Calculated properties

compound, case, functional, remark, quadrupole coupling C_Q of ¹⁷O [MHz]
InGaZnO₄ in the amorphous state, "O atom (bonded to 1 In, 1 Ga and 2 Zn; 2.64 Å from the defect) at an O vacancy (charge +2; the missing O was bonded to 1 In and 2 Ga; nearest metals In at 2.1 Å, Ga at 2.6 Å, Ga at 2.7 Å, Ga at 2.8 Å and Zn at 3.0 Å)", LAK on r2SCAN geometries, such values missed their lab check; a learned potential made the glass; includes a lasting rearrangement of the glass, 2.09
amorphous oxide with a metal composition of In:Ga:Zn = 3:1:2, "O atom (bonded to 3 Ga and 1 Zn; to 1 In and 2 Ga without the defect; 2.58 Å from the defect) at an O vacancy holding two H (charge 0; as two H on metals; the missing O was bonded to 1 In, 1 Ga and 2 Zn; nearest metals Zn at 1.9 Å, Ga at 1.9 Å, Zn at 2.2 Å, In at 2.8 Å and Ga at 3.4 Å)", LAK on r2SCAN geometries, such values missed their lab check; a learned potential made the glass, 3.46